compound  symmetry  functional  computed electronic band gap [eV]
Al3AgAs2Se2  P-4m2  evGW0  2.56